{"formula": "RuSi", "sg": "Pm-3m", "case": "free-standing 0.96 nm diameter [110] nanowire, 24 atoms per repeat, as Ru12Si12, 300 K, current along the wire, by projection on atomic spheres", "xc": "r2SCAN meta-GGA", "fraction of the ballistic conductance carried by undercoordinated atoms [%]": 89.0}
{"formula": "cubic columbium", "sg": "Im-3m, cubic", "case": "unsupported 1.17-nm-thick nanosheet with (110) faces, made, thickness: 5 atomic layers, top-side adsorbate: ordered N at 6.4 atoms/nm², temperature: 300 K, transport direction: [1-1-1], partitioning: atomic-sphere projection", "xc": "r2SCAN meta-GGA", "remark": "magnetic here, unlike the bulk, perhaps spuriously; functionals differ widely on its moments", "fraction of the ballistic conductance carried by the adsorbed N atoms [%]": 0.8, "ballistic conductance projected onto layer 1 from the top, normalized to the total [%]": 14.8, "ballistic conductance projected onto layer 2 from the top, normalized to the total [%]": 17.0, "ballistic conductance projected onto layer 3 from the top, normalized to the total [%]": 21.1, "ballistic conductance projected onto layer 4 from the top, normalized to the total [%]": 20.8, "ballistic conductance projected onto layer 5 from the top, normalized to the total [%]": 25.5}
{"formula": "hexagonal rhenium", "sg": "P6₃/mmc, hexagonal", "case": "isolated [10-10] wire in vacuum, 1.05 nm in diameter,, 28 atoms per unit cell, T = 300 K, transport along the wire axis, projected onto atomic spheres", "xc": "r2SCAN meta-GGA", "remark": "magnetic here, unlike the bulk, perhaps spuriously; functionals differ widely on its moments", "fraction of the ballistic conductance carried by undercoordinated atoms [%]": 77.0}
{"formula": "hexagonal cobalt metal", "sg": "P6₃/mmc, hexagonal", "case": "unsupported 2.38-nm-thick nanosheet with (0001) faces, made, 12 atomic layers thick, [11-20] transport at 300 K, states projected onto atom-centered spheres", "xc": "DFT (PBEsol)", "ballistic conductance projected onto layer 1 from the top, normalized to the total [%]": 9.5, "ballistic conductance projected onto layer 2 from the top, normalized to the total [%]": 7.2, "ballistic conductance projected onto layer 3 from the top, normalized to the total [%]": 9.1, "ballistic conductance projected onto layer 4 from the top, normalized to the total [%]": 7.8, "ballistic conductance projected onto layer 5 from the top, normalized to the total [%]": 8.3, "ballistic conductance projected onto layer 6 from the top, normalized to the total [%]": 8.0}